Calculations on a (10-10) surface slab of CdO (thickness ~12 Å, Mg replacing the outermost Cd atoms) with HSE06@PBE yield a computed band gap of 1.57 eV.
With PBEsol, we obtain for ordered In<sub>0.5</sub>Ga<sub>0.5</sub>As<sub>0.5</sub>Sb<sub>0.5</sub> (Pmm2) a computed band gap of 0.00 eV.
Calculations on ordered In<sub>0.5</sub>Al<sub>0.5</sub>P<sub>0.5</sub>Sb<sub>0.5</sub> (R3m) with HSE06@PBE yield a computed band gap of 0.73 eV.
With r2SCAN, we obtain for the (11-20) AlBAs<sub>2</sub> surface (R3m) (thickness t = 5.6 Å) a computed band gap of 0.00 eV.
With HSE06@PBE, we obtain for the (10-10) InAlS<sub>3</sub> surface (P6<sub>3</sub>/mmc) (thickness t = 6.8 Å) a computed band gap of 2.06 eV.
Calculations on the (110) face of orthorhombic tridymite (SiO<sub>2</sub>) (C222<sub>1</sub>) (thickness t = 13.2 Å) with BLYP yield a computed band gap of 1.50 eV. Measurements on bulk SiO2 (amorphous, fused silica) find a band gap of 9.0 eV (298 K).
Calculations on ordered Sc<sub>0.5</sub>Ga<sub>0.5</sub>N (R-3m) with LDA yield a computed band gap of 1.36 eV.
With AM05, we obtain for ordered Pb<sub>3</sub>SnSe<sub>1.5</sub>Te<sub>2.5</sub> (Amm2) a computed band gap of 0.00 eV.